Computed values

rev-vdW-DF2 run on adsorbed CH₃ on Me-amd-precovered (2.4 nm⁻²) Ru(10-15), 1.69 nm² cell, Me-amd: N,N'-dimethylacetamidinate finished: shortest C–Ru bond length between adsorbate and surface = 2.25 Å, r_max(C–H), adsorbate-internal bonds = 1.13 Å